A lithium-for-copper substitution (site 3 of 8) in Cu$_{19}$Pd [P4/mmm] (5.26% Li-doped) was studied in DFT (r2SCAN), where its average nearest-neighbor distance at the 12-coordinate dopant site equals 2.545 Å and its relative change in volume per atom equals 0.309 %.
Ge substituting for Tl in AgCuTl2Cl6 [I4/mmm] (1 in 8) was studied in DFT-PBEsol (remark: doubtful: the cell's symmetry or starting geometry may have kept it from a lower structure), where its average nearest-neighbor distance at the 12-coordinate dopant site equals 3.346 Å and its relative change in volume per atom equals 2.410 %.
Magnesium on a lattice site (12-fold site) in delta-Cr (6.25% Mg-doped) was studied in DFT (r2SCAN) (remark: doubtful), where its average nearest-neighbor distance at the 12-coordinate dopant site equals 2.606 Å.
Within DFT (r2SCAN), a nickel-for-iron substitution (site 3 of 4) in CoFe$_{4}$ [P-3m1] (4.17% Ni-doped) (remark: doubtful: the cells may be in different spin or electronic states, so their differences needn't come from the stated change) is found to have an average nearest-neighbor distance at the 12-coordinate dopant site of 2.423 Å.
A rhenium-for-silver substitution in Ag$_{3}$Pt [Pm-3m] (1/24 substitution) was studied in DFT (r2SCAN), where its average nearest-neighbor distance at the 12-coordinate dopant site equals 2.816 Å and its relative change in volume per atom equals -0.252 %.
Sc substituting for Ba (12-fold site) in Ba2Nb2O7 [P21] (1 in 8) was studied in DFT (r2SCAN) (remark: doubtful: the result may have an error that comes from the set-up or the analysis), where its average nearest-neighbor distance at the 12-coordinate dopant site equals 2.721 Å.
A zinc-for-aluminum substitution in AlAg$_{5}$ [Pmmn] (1/4 substitution) was studied in DFT (r2SCAN), where its average nearest-neighbor distance at the 12-coordinate dopant site equals 2.868 Å and its relative change in volume per atom equals -0.194 %.
Within DFT (r2SCAN), a cadmium-for-gold substitution in AgAu [P-6m2] (5.56% Cd-doped) is found to have an average nearest-neighbor distance at the 12-coordinate dopant site of 2.920 Å.
Si substituting for Bi in LaBiAl2O6 [Imm2] (1 in 4) was studied in hybrid DFT (HSE06) (remark: doubtful: the result may have an error that comes from the set-up or the analysis), where its average nearest-neighbor distance at the 12-coordinate dopant site equals 2.571 Å.
Within DFT (r2SCAN), Zn substituting for Al in Mo3Al2C [P4132] (1 in 16) (remark: doubtful: the cells may differ in a second way, such as a distortion that only some of them made, so their differences needn't come from the stated change) is found to have an average nearest-neighbor distance at the 12-coordinate dopant site of 2.803 Å.
Ge substituting for Tl in NaPdTl2F6 [I4/mmm] (1 in 6) was studied in DFT (r2SCAN) (remark: doubtful: the result may have an error that comes from the set-up or the analysis), where its average nearest-neighbor distance at the 12-coordinate dopant site equals 2.941 Å.
Within DFT-PBEsol, an yttrium-for-strontium substitution in NbTiSrBaO$_{6}$ [F-43m] (1/4 substitution) (remark: doubtful: the result may have an error that comes from the set-up or the analysis) is found to have an average nearest-neighbor distance at the 12-coordinate dopant site of 2.779 Å.